Computed values

orthorhombic Ta2Ti2Pb4O13 in #44; r2SCAN meta-GGA; hole effective mass along a 0.97 mₑ; c-axis hole mass mh,c 3.5 mₑ; mh* (∥ b) 5.7 mₑ
monoclinic ScK2F5 in #12; r2SCAN meta-GGA; m* of holes at 3° from the c-axis 24 mₑ; mh* (∥ b) 34 mₑ; valence-band hole effective mass at an angle of 3° to the reciprocal axis a* 39 mₑ
CaCu2(P2O7)2 in P-1; r2SCAN meta-GGA; mh* (3° from a) 3.7 mₑ; mh* (3° from b) 16 mₑ
Na2TlHgF8 in P-1; r2SCAN meta-GGA; valence-band hole effective mass at an angle of 6° to the reciprocal axis a* 37 mₑ